Simulation summary

We ran PW91 on indium on the germanium site (In(Ge)) (site 4 of 6) in trigonal SnGe₆Pb in P3m1 (1 in 24) and found that its near-Fermi-level density of states (DOS, window half-width ≈ 0.4 eV) is 0.126 states/eV per atom. We ran PBE+D3(BJ) on a 2D slab of monoclinic LaNdBr₄ in C2/m (1 layer) and found that its cleavage energy Ecl is 0.3 J m-2. When the ferroelectric NbLiO₃(112̄0) surface (5.1 Å film) is calculated with DFT (PBEsol), the calculated Eg^dir is 3.564 eV. Measurements on bulk NbLiO3 (R3c) find a smallest direct gap of 4.0 eV (single crystal, 298 K, direct transition). When rhombohedral Zn₄CdS₄Se in R3m is calculated with DFT (PBE), the hole eff. mass (directional harmonic avg.) is 0.412 m₀, the G_VRH is 26.45 GPa, the Young's modulus (Voigt–Reuss–Hill average) is 69.46 GPa, the elastic stiffness c11 is 97.62 GPa and the elastic stiffness c12 is 46.05 GPa.